First-principles data

formula, symmetry, theory, result
RbTl2SnBr5, Cmcm, r2SCAN+rVV10, average QTAIM charge of Rb 0.85 e; average QTAIM charge of Tl 0.68 e; average QTAIM charge of Sn 1.16 e; average QTAIM charge of Br -0.67 e
NaTlSiO4, "Pnma, orthorhombic", r²SCAN, average QTAIM charge of Na 0.88 e; average QTAIM charge of Tl 1.73 e; average QTAIM charge of Si 3.29 e; average QTAIM charge of O -1.48 e
ZnZr6N4, "Cmcm, orthorhombic", r²SCAN, average QTAIM charge of Zn -1.77 e; average QTAIM charge of Zr 1.60 e; average QTAIM charge of N -1.96 e
PdGe12Si16P3, "P1, triclinic", r²SCAN, average QTAIM charge of Pd -0.49 e; average QTAIM charge of Ge -0.12 e; average QTAIM charge of Si 0.27 e; average QTAIM charge of P -0.80 e